Calculated properties

Calculations on MgZr<sub>2</sub>Zn in P4/mmm with GGA-PBEsol yield an electron-phonon resistivity at 300 K of 27.7 μΩ cm.
With LDA, we obtain for Ta<sub>2</sub>CoAl<sub>3</sub> in R-3m (under 2.5 GPa pressure) a DOS within ~0.2 eV of E<sub>F</sub> of 0.760 states/eV per atom.